Simulation summary

According to hybrid DFT (HSE06), Ti on Hf's site in HfO2 (space group Pca21) (charge +2, spin 1, about C1 symmetry, nucleus: Hf with 7 O at 2.10 to 2.22 Å, 3.26 Å from the atom with the most spin) (remark: a lower, rearranged state exists; the electron may be partly the host's own) has a net spin on the atom (in its Voronoi cell) of -0.008 electrons, a net p spin on the atom (in its PAW sphere) of -0.001 electrons and a net d spin on the atom (in its PAW sphere) of -0.008 electrons.
At the hybrid DFT (HSE06) level, the Cr$_\text{i}$ defect in zinc-blende SiGe (space group F-43m) (an ordered alloy, charge +1, spin 5/2, about Td symmetry, nucleus: Cr with 4 Si at 2.51 Å and 6 Ge at 2.81 to 2.82 Å, part of the defect and with the most spin) shows a net spin on the atom (in its Voronoi cell) of 4.096 electrons, a net s spin on the atom (in its PAW sphere) of 0.033 electrons, a net p spin on the atom (in its PAW sphere) of 0.036 electrons and a net d spin on the atom (in its PAW sphere) of 3.826 electrons.